Calculated properties

An In atom (bonded to 6 O; to 5 O without the defect; 3.87 Å from the defect) at an O vacancy (charge +2; the missing O was bonded to 1 In, 2 Ga and 1 Zn; nearest metals In at 2.3 Å, Zn at 2.3 Å, Ga at 2.4 Å, Ga at 2.7 Å and Ga at 2.9 Å) in am-InGaZnO$_{4}$ was studied in DFT (r2SCAN) (remark: such values missed their lab check, which had only other elements; a learned potential made the glass; includes a lasting rearrangement of the glass), where its quadrupole coupling C_Q of ¹¹⁵In equals -189 MHz and its field-gradient asymmetry η equals 0.10.